DFT results

With r2SCAN + Boltzmann transport with electron-phonon scattering, we obtain for ZnCu2Zr (No. 225) (remark: this method missed its lab check; the phonons aren't converged) a phonon-limited resistivity at 295 K of 20.1 μΩ cm and an electron mean free path at 295 K, as ρλ over the phonon-limited resistivity of 7.50 nm.
Calculations on TaH2 (No. 225) with PBEsol + Boltzmann transport with electron-phonon scattering (remark: the same calculation in r2SCAN missed its lab check) yield a phonon-limited resistivity at 295 K of 17.3 μΩ cm and an electron mean free path at 295 K, as ρλ over the phonon-limited resistivity of 4.15 nm.
Calculations on Heusler ScPd2Sn (Fm-3m) with RPBE + Boltzmann transport with electron-phonon scattering (remark: the same calculation in r2SCAN missed its lab check) yield a phonon-limited resistivity at 295 K of 45.8 μΩ cm and an electron mean free path at 295 K, as ρλ over the phonon-limited resistivity of 3.08 nm.
Calculations on RhTe (No. 194) with RPBE + Boltzmann transport with electron-phonon scattering (remark: the same calculation in r2SCAN missed its lab check) yield a phonon-limited resistivity at 295 K (along a) of 26.5 μΩ cm, a phonon-limited resistivity at 295 K (along c) of 23.5 μΩ cm, a phonon-limited resistivity at 295 K (from the conductivity's mean over directions) of 25.4 μΩ cm and an electron mean free path at 295 K, as ρλ over the phonon-limited resistivity of 4.00 nm.
With r2SCAN + Boltzmann transport with electron-phonon scattering, we obtain for IrLi (No. 187) (remark: this method missed its lab check) a phonon-limited resistivity at 295 K (along a) of 6.41 μΩ cm, a phonon-limited resistivity at 295 K (along c) of 1700 μΩ cm, a phonon-limited resistivity at 295 K (from the conductivity's mean over directions) of 9.59 μΩ cm and an electron mean free path at 295 K, as ρλ over the phonon-limited resistivity of 7.45 nm.
With RPBE + Boltzmann transport, we obtain for CsCl-type PdSc (remark: the same calculation in r2SCAN missed its lab check; the phonons aren't converged) a phonon-limited resistivity at 295 K of 10.4 μΩ cm, a phonon-limited resistivity at 373 K of 13.3 μΩ cm and a phonon-limited resistivity at 673 K of 24.3 μΩ cm.